{"compound": "C2H9N11O8", "space_group": "#15", "system": "at 0.5 GPa", "method": "r2SCAN+D3(BJ)", "remark": "without LO-TO splitting", "highest phonon wavenumber at q = 0 (without LO–TO splitting) [cm-1]": 3612}
{"compound": "Zn3MgO4", "space_group": "#6", "system": "uniaxial ε_[001] = +1.5%, ε⊥ = 0", "method": "DFT-PBEsol", "remark": "without LO-TO splitting", "highest phonon wavenumber at q = 0 (without LO–TO splitting) [cm-1]": 532}
{"compound": "AlCu4Lu5", "space_group": "#123", "method": "DFT-PBEsol", "remark": "without LO-TO splitting", "highest phonon wavenumber at q = 0 (without LO–TO splitting) [cm-1]": 243}
{"compound": "Ni3FeCo2", "space_group": "#123", "method": "DFT-PBEsol", "remark": "without LO-TO splitting", "highest phonon wavenumber at q = 0 (without LO–TO splitting) [cm-1]": 280}
{"compound": "AlNi2V", "space_group": "#123", "system": "+2% equibiaxial strain in (001)", "method": "DFT-PBEsol", "remark": "without LO-TO splitting", "highest phonon wavenumber at q = 0 (without LO–TO splitting) [cm-1]": 328}
{"compound": "Ag3Co2", "space_group": "#166", "method": "SevenNet-l3i5 (machine-learned potential)", "remark": "without LO-TO splitting", "highest phonon wavenumber at q = 0 (without LO–TO splitting) [cm-1]": 220}
{"compound": "CdNi2Sc", "space_group": "#225", "method": "DFT (LDA)", "remark": "without LO-TO splitting", "highest phonon wavenumber at q = 0 (without LO–TO splitting) [cm-1]": 251}
{"compound": "Zn5Be2Se2Te5", "space_group": "#160", "method": "PET-OMat-S (machine-learned potential)", "remark": "without LO-TO splitting", "highest phonon wavenumber at q = 0 (without LO–TO splitting) [cm-1]": 505}